First-principles data

Compound, Space group, System, Method, Enthalpy of formation [eV atom⁻¹], experiment
Cu2Te, I4132, spin-restricted, r²SCAN+rVV10, 0.08, Cu2Te (phase not stated): formation enthalpy -0.145 eV/atom (298 K)
B4O9Sc2, Pc, spin-restricted, r2SCAN meta-GGA, -2.93, -
ordered Sn0.7Ge0.3, P1, -, r2SCAN meta-GGA, 0.03, -
Au2Bi2CaCeEuO12Y, P1, -, r2SCAN meta-GGA, -2.15, -
KPZn, P63/mmc, -, r²SCAN+rVV10, -0.58, -
Al4PtRh3, P4/mmm, -, r2SCAN meta-GGA, -1.11, -
As2S2Sr5, Cmcm, -, r2SCAN meta-GGA, -1.75, -
PPtSY2, P63/mmc, spin-restricted, r²SCAN+rVV10, -1.85, -
GaNbWS5, P1, no spin, r²SCAN+rVV10, -0.97, -
zinc-blende MgO, -, -, r2SCAN meta-GGA, -2.82, MgO (Fm-3m): formation enthalpy -602 kJ/mol (298 K)
O3V2, Pna21, -, r²SCAN+U, -2.46, "O3V2 (hexagonal, R-3c): formation enthalpy -1218.8 kJ/mol (298 K)"
CaMgSi, F-43m, -, r2SCAN meta-GGA, -0.41, -
ordered FeGe0.2Si0.8, P212121, -, r2SCAN meta-GGA, -0.18, -
Ti2WO7, P-1, no spin, r²SCAN+rVV10, -2.94, -
CoIrO3, P-421m, -, r²SCAN+U, -1.07, -
Bi3W, P-3m1, -, r²SCAN+rVV10, 0.06, -
LiMn2Pd3, C2/m, -, r2SCAN meta-GGA, -0.50, -
O7Rh2W, Pc, -, r²SCAN+rVV10, -1.49, -
AuInS2, Iba2, -, r²SCAN+rVV10, -0.42, -
OTi12Zr6, R-3m, -, r2SCAN meta-GGA, -0.26, -
SSeTh, Pnma, -, r2SCAN meta-GGA, -2.23, -
B3I2N3, Pc, -, r²SCAN+rVV10, -1.05, -
Ag2Pd5Si3, P1, -, r2SCAN meta-GGA, -0.48, -
Nb2O6Ru, P21, -, r2SCAN meta-GGA, -2.42, -
MgRu2Se5, Pca21, -, r²SCAN+rVV10, -0.68, -
SrHf2CoP4, Cmcm, -, r2SCAN meta-GGA, -1.09, -
Mn2P2Sr, I4/mmm, -, r²SCAN+rVV10, -1.00, -
HfPd2Se6Ta, Cm, -, r²SCAN+rVV10, -0.86, -
Ge3Zr5, P63/mcm, -, r2SCAN meta-GGA, -0.87, -
Ba6Si, R-3, -, r2SCAN meta-GGA, -0.10, -
GaScSeTe2, P21/m, -, r²SCAN+rVV10, -1.08, -
B3In2, P21/c, -, r2SCAN meta-GGA, 0.06, -